Simulation summary

Q: What does LDA give for VMoNi$_{10}$ [P$\bar{1}$, triclinic] (remark: doubtful: it includes the strain energy of another functional's geometry)?
A: The VNi$_5$–MoNi$_5$ mixing energy (C2/m endmembers as reference) is 0.710 meV atom⁻¹.